[HSE06+D3] N2S3Cl2 (P21), sheet, 1 layer (remark: doubtful): electron affinity = 4.2 eV
[MS1] Pd8GaGe2 (Immm), (001) surface, 17.4 Å film (remark: doubtful: it includes the strain energy of another functional's geometry): surface energy = 1.5 J/m²
[DFT (PBEsol)] Mg2Ag3In (Cmmm), Ga substituting for In, 25% Ga: density of states within about 0.4 eV of the Fermi level = 0.258 states/eV per atom
[r2SCAN meta-GGA] (001)-oriented Te4Zr5 surface (I4/m, No. 87), d_slab = 7.6 Å: surface energy = 1.2 J/m²
[DFT (PBEsol)] GaRh3 (Pmmn, No. 59) (remark: without LO-TO splitting): top optical phonon = 247 cm⁻¹
[DFT (PBEsol)] Sr3TaAl2O9 (P-3m1), Hf substituting for Sr (site 2 of 2), 1 in 9 (remark: doubtful: two programs disagree under PBEsol): substitution energy = -2.8 eV
[r2SCAN meta-GGA] AlCoPtTi (R3m, No. 160), Sc_Ti, 1 out of 8: lattice constant a = 4.302 Å, lattice constant c = 10.54 Å, mean distance from the doped site to its 8 nearest neighbours = 2.697 Å, change in volume per atom = 0.976 %
[SCAN+rVV10] UReB3 (P63/mmc), Sr substituting for U, 1 in 6: density of states within about 0.4 eV of the Fermi level = 0.464 states/eV per atom
[DFT (PBEsol)] H2S2SeTh2, As_Se in a sheet, 1 out of 4: net spin moment of the cell = 1 μB, largest spin moment on one atom = 0.270 μB
[DFT-LDA] Nb2Te (P4/nmm, No. 129), neutral V_Nb (13-fold site), 24-atom supercell, Te-rich conditions (remark: doubtful: it includes the strain energy of another functional's geometry): defect formation energy = 1.4 eV
[MS0] trirutile zinc tantalate (remark: doubtful: it includes the strain energy of another functional's geometry): energy of formation = -2.6 eV per atom
[DFT (PBEsol)] (100)-oriented As2GdNi4 surface (P42/mnm, No. 136), d_slab = 7.2 Å: mean distance to the nearest neighbour = 2.386 Å, distance between the film's outermost nuclei = 6.807 Å, shortest distance between two atoms = 2.245 Å
[r2SCAN+rVV10] MgCd6ZnSe8 (I-4m2), As substituting for Se (next to 3 Cd and 1 Mg), 1 in 16: substitution energy = 2.4 eV
[r2SCAN meta-GGA] (110)-oriented CoIr2Ru surface (P4/mmm, No. 123), d_slab = 3.8 Å: density of states within about 0.2 eV of the Fermi level = 0.843 states/eV per atom, spin polarisation near the Fermi level = 10.01 %, largest spin moment on one atom = 2.063 μB
[PBEsol+D3(BJ)] (010)-oriented Au2BaS4Sn surface (I222, No. 23), d_slab = 11.5 Å (remark: doubtful: it includes the strain energy of another functional's geometry): surface energy = 0.4 J/m²
[r2SCAN meta-GGA] La2SeS3 (Pc) (remark: doubtful): hole mass (harmonic mean over directions) = 0.332 m_e